Formula; Case; Theory; Remark; Arrhenius activation energy of molecular desorption (250 °C) [eV]; Log10 of the rate constant of molecular desorption in s⁻¹ (150 °C); Log10 of the rate constant of molecular desorption in s⁻¹ (250 °C); Log10 of the rate constant of molecular desorption in s⁻¹ (350 °C)
clean TiN (100) facet; "bis(ethylcyclopentadienyl)ruthenium adsorbed on a full inhibitor layer of 1,2-ethanedithiol (bound by ethanedithiol → C2H5S2* + ½ H2; 3.4 per nm²), 1.78 nm² cell"; transition-state theory on optB88-vdW//r2SCAN+rVV10; "not checked against measurements; the reference layer relaxed to a lower form; with estimated vibrations"; 0.95; 6.9; 9.1; 10.5